DFT results

Q: What does WC give for fluorite cadmium fluoride (No. 225) (at a pressure of 12 GPa)?
A: The calculated band gap is 3.16 eV.
Measurements on CdF2 (Fm-3m) at ambient pressure find a band gap of 8.0 eV (approximate).

Q: What does r²SCAN+D3(BJ) give for cubic Li8Te3S (No. 221) (remark: doubtful: it includes the strain energy of another functional's geometry)?
A: The energy of mixing from Li2S and Li2Te in the Fm-3m structure is 29.33 meV/atom.